Within AM05, TlBr2I in P63/mmc is found to have an atomic volume of 50.2 Å3/atom. ordered Mg0.8Cd0.2O in I4/m was studied in DFT (r2SCAN), where its average electron effective mass equals 0.33 m₀. Within LDA (VWN), AgGa in R-3m is found to have a calculated Eg of 0.00 eV. Mg2Cu3As in R-3m was studied in vdW-DF-cx, where its DOS within ~0.2 eV of EF equals 0.267 states/eV per atom.